[LDA] ScRhAu₂ (space group P4/mmm), Nb_Sc center, site fraction 1/8: average DOS within approximately ±0.4 eV of the Fermi level = 0.409 states/eV per atom
[HISS] Ti₂Ni₃CuAl₂ (space group P3m1), Co_Ni center (next to 3 Al, 1 Cu, 3 Ni and 4 Ti), site fraction 1/12: average DOS within approximately ±0.4 eV of the Fermi level = 0.347 states/eV per atom
[LDA] Sc₁₂FeAl₃ (space group P4/mmm), Zr_Sc center (site 2 of 5), site fraction 1/24: average DOS within approximately ±0.4 eV of the Fermi level = 1.295 states/eV per atom, spin polarisation in the vicinity of the Fermi level = -3.59 %, total magnetization of the cell = 2.669 μB, largest local magnetic moment (spin contribution) = 2.072 μB
[HSE06] Nb₃MoS₇Se (space group R3m), V_S⁰ center (site 1 of 7), supercell size: 36 atoms: average DOS within approximately ±0.4 eV of the Fermi level = 0.517 states/eV per atom
[r2SCAN] Sn₃Ge₂ (space group Cm), V_Sn⁰ center (site 2 of 6), supercell size: 30 atoms: average DOS within approximately ±0.4 eV of the Fermi level = 0.265 states/eV per atom
[r²SCAN+D3(BJ)+SOC] Ba₄Rh₂Ag (space group I4̄2d): average DOS within approximately ±0.4 eV of the Fermi level = 0.485 states/eV per atom
[vdW-DF] NbAu₂ (space group Cmcm): average DOS within approximately ±0.4 eV of the Fermi level = 0.648 states/eV per atom
[v2-sregTM] Sr₃MgP (space group Pm3̄m), Sb_P center, site fraction 1/8: average DOS within approximately ±0.4 eV of the Fermi level = 0.887 states/eV per atom